{"formula": "monoclinic HfO2", "sg": "P21/c", "case": "N dopant on an O site adjacent to H at an interstitial site (N_O–H_i), charge +1, spin 1/2, on the O site with 3 Hf at a mean 2.08 Å, about C1 symmetry, nucleus: Hf with 6 O at 2.05 to 2.24 Å and 1 N at 2.17 Å, 2.17 Å from the atom with the most spin", "xc": "r2SCAN on HSE06 geometries", "remark": "this charge is never the stable one", "∫(ρ↑ − ρ↓) dV over the atom's Voronoi cell [electrons]": -0.011}
{"formula": "COOH adsorbate on the aluminum-terminated (001) face of θ-CuAl2", "xc": "r2SCAN+rVV10//rev-vdW-DF2", "remark": "the same calculation in rev-vdW-DF2 missed its lab check", "formation energy relative to H2O(g), CH4(g) and H2(g) [eV]": 1.34}
{"formula": "loss of one Cl atom from adsorbed Ta(CH3)3Cl to the surface, forming Ta(CH3)3* and Cl*, on Al-terminated Al3Ta(110)", "xc": "harmonic transition-state theory on rev-vdW-DF2", "remark": "this method missed its lab check on barriers", "log10 of the rate constant of the forward reaction in s⁻¹ at 200 °C": 7.8, "log10 of the rate constant of the forward reaction in s⁻¹ at 300 °C": 8.7, "log10 of the rate constant of the forward reaction in s⁻¹ at 400 °C": 9.4, "log10 of the reverse rate constant in s⁻¹ at 300 °C, per site at unit coverages": 10.5}
{"formula": "ScPdGe", "sg": "P-62m", "case": "at the r2SCAN equilibrium geometry", "xc": "HSE06 + Boltzmann transport with a constant mean free path", "remark": "the same calculation in r2SCAN missed its lab check", "ordinary Hall coefficient R0 at 295 K in a weak field parallel to a (negative for electron-like carriers) [×10⁻¹⁰ m³/C]": 0.190, "low-field ordinary Hall coeff. (295 K, B ∥ c, n-type negative) [×10⁻¹⁰ m³/C]": 1.31, "ordinary RH at 295 K (low-field limit, directional average, negative if electron-like) [×10⁻¹⁰ m³/C]": 0.562}
{"formula": "amorphous In-Ga-Zn oxide (In:Ga:Zn = 2:2:1)", "case": "Ga atom (bonded to 5 O; 3.48 Å from the defect) at interstitial H (charge -1; as a hydroxyl; nearest metals Ga at 2.4 Å, Zn at 2.6 Å, Zn at 2.6 Å, In at 2.8 Å and Ga at 2.9 Å)", "xc": "HSE06 on r2SCAN geometries", "remark": "such values missed their lab check; a learned potential made the glass; it may ionize in a larger cell; metals trap two of the electrons, and in HSE06 such forms are almost never as stable as charge +1", "⁷¹Ga quadrupolar coupling constant C_Q [MHz]": -26.5}
{"formula": "neutral Mo atom interacting with a neutral Bi atom in vacuum", "case": "lowest-energy state found, separate α and β spatial orbitals", "xc": "scalar-relativistic ωB97M-V", "remark": "unlike r2SCAN's", "2M_S at R = 0.5 Å": 3, "2M_S at R = 1.5 Å": 1}
{"formula": "unpassivated Ru(0001) surface", "case": "reaction CoCp(CO)2 → Co(C5H5)(CO)* + CO* (dissociative adsorption), 1.01 nm² slab cell", "xc": "rev-vdW-DF2//r2SCAN+rVV10", "remark": "not checked against measurements", "reaction energy relative to the separated reactants [eV]": -3.65, "energy of the product at the best site found, relative to the separated reactants [eV]": -3.76}
{"formula": "gas-phase reaction SiMe3(NC4H8) + NH3 → SiMe2(NH2)(NC4H8) + CH4", "case": "NC4H8: pyrrolidino", "xc": "r2SCAN-D4//PBE0-D3(BJ)", "molar enthalpy of reaction, Δ_rH_m, at 298 K [kJ mol⁻¹]": -65.5}
{"formula": "interface model of orthorhombic Hf0.5Zr0.5O2(100) on a-SiO2", "case": "O vacancy (charge +2; 5.7 Å into the orthorhombic Hf0.5Zr0.5O2 from the interface; nearest its centre are O at 0.3 Å, Hf at 2.0 Å and Zr at 2.2 Å) in a stack", "xc": "PBEsol on HSE06 geometries", "remark": "atoms' shifts narrowly missed their lab check; one small model of the interface; the alloy is an ordered stand-in; atoms move off their sites; the defect has rebonded away from its first site", "initial-state Zr 3d binding energy shift due to the defect, for a single atom 3.5 Å from the defect centre [eV]": 0.26, "initial-state O 1s binding energy shift due to the defect, for a single atom 3.6 Å from the defect centre [eV]": 0.22}
{"formula": "non-polar orthorhombic (Pbcn) Hf0.5Zr0.5O2 with Gd on 3.12% of the cation sites and Ta on 3.12% of the cation sites", "case": "stress-free, one quasi-random Hf15Zr15GdTaO64 cell", "xc": "r2SCAN+rVV10", "remark": "not checked against measurements", "shortest edge length of the pseudo-cubic unit cell [angstrom]": 4.968, "intermediate edge length of the pseudocubic cell [angstrom]": 5.204, "long-axis lattice parameter of the pseudocubic cell [angstrom]": 5.682}
{"formula": "Ti", "sg": "P63/mmc", "case": "F migration by the interstitial mechanism", "xc": "DFT-r2SCAN", "remark": "not checked against measurements", "3D migration energy barrier Em without zero-point correction [eV]": 1.52, "Em (3D diffusion, with ZPE) [eV]": 1.51}
{"formula": "CH3C(O)CHCHCHCH/Rh(211)", "xc": "rev-vdW-DF2", "sum of net atomic Bader charges over the adsorbate [e]": -0.53, "adsorption-induced work function shift Δφ for a surface area of 1.07 nm² per adsorbate [eV]": -0.55, "highest-frequency harmonic mode of the adsorbate [cm^-1]": 3037}
{"formula": "amorphous InGaZnO_x (In/Ga/Zn molar ratio 1/2/1)", "case": "In atom (neighbours O at 2.06, 2.12, 2.18, 2.31 and 2.63 Å; H at 1.76 Å; nearest metal Ga at 3.12 Å; 1.76 Å from the defect) at an O vacancy holding two H (charge +2; as one H on metal and a hydroxyl; the missing O was bonded to 2 In, 1 Ga and 1 Zn; nearest metals Zn at 2.0 Å, Ga at 2.1 Å, In at 2.5 Å, In at 2.9 Å and Ga at 3.2 Å)", "xc": "DFT-r2SCAN", "remark": "such values missed their lab check, which had only other elements; a learned potential made the glass", "C_Q (e²qQ/h) of ¹¹⁵In [MHz]": -346, "EFG asymmetry parameter η": 0.48}
{"formula": "rutile SnO2", "case": "Cu dopant on a Sn site (CuSn)", "xc": "DFT-HSE06", "remark": "this method missed its lab check on levels", "ZPL (e⁻ capture at q = 0) [eV]": 2.11, "Franck–Condon shift for electron capture at charge 0 [eV]": 1.00, "mean phonon energy ħω for electron capture at q = 0 [meV]": 47, "lower limit of the Huang-Rhys parameter for electron capture at q = 0": 21.2, "classical electron capture barrier ΔEb (initial charge 0) [eV]": 0.30, "emission maximum assuming radiative electron capture by a center of charge 0 [eV]": 1.10}
{"formula": "unsupported 8-cation-layer (001) slab cleaved from ferroelectric o-ZrO2 (Pca21)", "case": "polar axis along c, uptake of 2 H2O per face per 27 Å² cell, face polarity as cut", "xc": "r2SCAN+rVV10", "remark": "not checked against measurements; the film left that phase as it relaxed, and what it became depends on the search", "average bond length of 3-fold coordinated O at the negative polar surface [angstrom]": 2.07, "mean atoms-in-molecules (AIM) charge per O atom bonded to 3 cations at the negative (P−) polar face [e]": -1.30, "average M–OH distance for OH bridging 2 metal centers on the P− side [angstrom]": 2.20, "mean Bader charge of μ_2-OH on the face at the negative end of the polarization [e]": -0.70}
{"formula": "reaction SiCl* + H* → HCl* + Si* on Si-terminated tetragonal MoSi2(112) precovered with 14.5 O per nm²", "case": "simulation cell of 1.24 nm² in the surface plane", "xc": "rev-vdW-DF2", "remark": "not checked against measurements; the surface itself rearranges; the layer rearranges into a higher form than its reference, and a lower one may exist; the layer has a lower arrangement that the search missed; may include a further rebuilding of the surface", "ΔE_rxn (species adsorbed separately) [eV]": 2.60}